First-principles data

Q: What does r2SCAN+rVV10 give for the ligand transfer F* + CF3COOH → CF3COO* + HF, which hands CF3COO to a top Si atom (originally bonded to 3 O and 1 F) on α-cristobalite SiO2(101) with 4.9 F per nm² (1.63 nm² cell)?
A: The ZPE correction to the activation energy from the adsorbed state is -0.07 eV, the zero-point vibrational energy correction to the TS energy, with separated reactants as the zero of energy is -0.04 eV, the change in zero-point energy on adsorption, before reaction is 0.03 eV and the ZPE(separated products) − ZPE(separated reactants) is -0.09 eV.